Within LDA, Rb₂CdGeSe₄ (space group I4̄) is found to have a cell volume per atom of 29.8 Å^3/atom.
NiCO5 (space group P1) (spins parallel) was studied in LDA+U, where its cell volume per atom equals 10.4 Å^3/atom.
Within PET-OMat-S (machine-learned potential), SrPtP₆ (space group C2/m) is found to have a cell volume per atom of 22.4 Å^3/atom.
Be₂STe (space group Pmc2₁) was studied in GGA-PBEsol, where its cell volume per atom equals 17.9 Å^3/atom.